{"formula": "KLiPbF₆", "sg": "P3̄1c", "xc": "PBE0", "energy of formation [eV per atom]": -2.5}
{"formula": "Bi₂MnScO₆", "sg": "C2/c", "xc": "HSE06", "calculated least direct gap [eV]": 3.41}